AuAgAl [R3m]
functional: DFT (PBE)
volume: 17.3 Å³ per atom

AlB3Sb4 [P-43m, #215]
functional: B3PW91
computed band gap: 1.01 eV

Sc2AlIn3N6 [C2/m], +1.12% shear strain between [100] and [010]
functional: r2SCAN meta-GGA
mean electron effective mass: 0.23 electron masses

Mg2Zn2Se3Te [Cm, #8]
functional: DFT (PBE)
mean electron effective mass: 0.14 electron masses